With ωB97M-V/C-PCM//B3LYP-D4, we obtain for the formation of Ge(OH)3(OOH) and SiH3(OH) from H2O2 and Ge(OH)3(OSiH3) in aqueous solution (solutes in molecular (undissociated) form, 1 M in pure water, implicit solvation only) (remark: checked against only a few measurements) a free-energy change ΔG from reactants to products at 25 °C of 22.3 kJ/mol.
Calculations on the aqueous process that converts H2O + Ga(OH)2(OGaF(OH)(H2O))(H2O) to GaF(OH)2(H2O) + Ga(OH)3(H2O) (solutes in molecular (undissociated) form, 1 M in pure water, implicit solvation only) with ωB97M-V/SMD//B3LYP-D4 (remark: checked against only a few measurements) yield a free-energy change ΔG from reactants to products at 25 °C of 33.9 kJ/mol and a change in electronic energy on reaction of 61.0 kJ/mol.
Calculations on the formation of SiF3(NH2) and SiH3(OH) from SiF3(OSiH3) and NH3 in aqueous solution (solutes in molecular (undissociated) form, 1 M in pure water, implicit solvation only) with PBE0-D3(BJ)/SMD//B3LYP-D4 (remark: checked against only a few measurements) yield a free-energy change ΔG from reactants to products at 25 °C of 31.0 kJ/mol.
With PBE0-D3(BJ)/SMD//B3LYP-D4, we obtain for the formation of CH3COOH and SiH3(OGeH3) from CH3C(O)OOH and SiH3(GeH3) in aqueous solution (solutes in molecular (undissociated) form, 1 M in pure water, implicit solvation only) (remark: checked against only a few measurements) a free-energy change ΔG from reactants to products at 25 °C of -406.8 kJ/mol.
Calculations on the aqueous reaction H2O2 + Sb(OH)2(OSb(OH)2) → Sb(OH)2(OOH) + Sb(OH)3 (undissociated molecules at 1 mol/L in pure water, no explicit solvent) with LC-ωPBE-D3(BJ)/SMD//B3LYP-D4 (remark: checked against only a few measurements) yield a free-energy change ΔG from reactants to products at 25 °C of 10.0 kJ/mol.
With r2SCAN-D4/SMD//B3LYP-D4, we obtain for the formation of SiH(OH)2(SiH3) and SiH4 from H2O and SiH(OH)(SiH3)2 in aqueous solution (solutes in molecular (undissociated) form, 1 M in pure water, implicit solvation only) (remark: checked against only a few measurements) a free-energy change ΔG from reactants to products at 25 °C of -100.7 kJ/mol.
Calculations on the aqueous reaction H2O + H12Si6 (SMILES [SiH2]1[SiH2][SiH2][SiH2][SiH2][SiH2]1) → SiH2(OH)(SiH2SiH2SiH2SiH2SiH3) (solutes in molecular (undissociated) form, 1 M in pure water, implicit solvation only) with ωB97M-V/C-PCM//B3LYP-D4 (remark: checked against only a few measurements) yield a free-energy change ΔG from reactants to products at 25 °C of -41.5 kJ/mol.
Calculations on the aqueous reaction H2SO4 + Mo(O)2(OH)(OMo(O)2(OH)) → S(O)2(OH)(OMo(O)2(OH)) + Mo(O)2(OH)2 (undissociated molecules at 1 mol/L in pure water, no explicit solvent) with ωB97M-V/SMD//B3LYP-D4 (remark: checked against only a few measurements) yield a free-energy change ΔG from reactants to products at 25 °C of 17.0 kJ/mol and a change in electronic energy on reaction of 21.6 kJ/mol.
Calculations on the aqueous reaction H2O + Si(OH)(AsH2)(SiH3)2 → Si(OH)2(AsH2)(SiH3) + SiH4 (undissociated molecules at 1 mol/L in pure water, no explicit solvent) with r2SCAN-D4/SMD//B3LYP-D4 (remark: checked against only a few measurements) yield a free-energy change ΔG from reactants to products at 25 °C of -97.8 kJ/mol.
Calculations on the aqueous process that converts HCl + Y(OH)2(OHf(OH)3)(H2O) to HfCl(OH)3 + Y(OH)3(H2O) (solutes in molecular (undissociated) form, 1 M in pure water, implicit solvation only) with DLPNO-CCSD(T)/CBS//B3LYP-D4 plus ωB97M-V/SMD solvation (remark: checked against only a few measurements) yield a free-energy change ΔG from reactants to products at 25 °C of -22.9 kJ/mol.
With ωB97M-V/SMD//B3LYP-D4, we obtain for the formation of H2O and GeF(GeH3)2(OGeH3) from H2O2 and GeF(GeH3)3 in aqueous solution (solutes in molecular (undissociated) form, 1 M in pure water, implicit solvation only) (remark: checked against only a few measurements) a free-energy change ΔG from reactants to products at 25 °C of -366.3 kJ/mol and a change in electronic energy on reaction of -378.4 kJ/mol.
With ωB97M-V/SMD//B3LYP-D4, we obtain for the aqueous-phase reaction with reactants H3PO4 + B(OH)2(OB(OH)2) and products P(O)(OH)2(OB(OH)2) + B(OH)3 (solutes in molecular (undissociated) form, 1 M in pure water, implicit solvation only) (remark: checked against only a few measurements) a free-energy change ΔG from reactants to products at 25 °C of -1.3 kJ/mol and a change in electronic energy on reaction of -3.0 kJ/mol.
Calculations on the aqueous reaction S(O)2(OH)(OOH) + Ge(OH)2(SiH3)2 → H2SO4 + Ge(OH)2(SiH3)(OSiH3) (undissociated molecules at 1 mol/L in pure water, no explicit solvent) with r2SCAN-D4/SMD//B3LYP-D4 (remark: checked against only a few measurements) yield a free-energy change ΔG from reactants to products at 25 °C of -463.4 kJ/mol.
Calculations on the formation of HCl and Si(OH)3(OSiH3) from H2O and SiCl(OH)2(OSiH3) in aqueous solution (solutes in molecular (undissociated) form, 1 M in pure water, implicit solvation only) with PBE0-D3(BJ)/SMD//B3LYP-D4 (remark: checked against only a few measurements) yield a free-energy change ΔG from reactants to products at 25 °C of -6.4 kJ/mol.
Calculations on the formation of SiF(NH2)2(ONH2) and SiH3(NH2) from NH2OH and SiF(NH2)2(NHSiH3) in aqueous solution (solutes in molecular (undissociated) form, 1 M in pure water, implicit solvation only) with ωB97M-V/C-PCM//B3LYP-D4 (remark: checked against only a few measurements) yield a free-energy change ΔG from reactants to products at 25 °C of -26.7 kJ/mol.
With ωB97M-V/C-PCM//B3LYP-D4, we obtain for the formation of GeF(SiH3)3 and SiH4 from HF and Ge(SiH3)4 in aqueous solution (solutes in molecular (undissociated) form, 1 M in pure water, implicit solvation only) (remark: checked against only a few measurements) a free-energy change ΔG from reactants to products at 25 °C of -15.0 kJ/mol.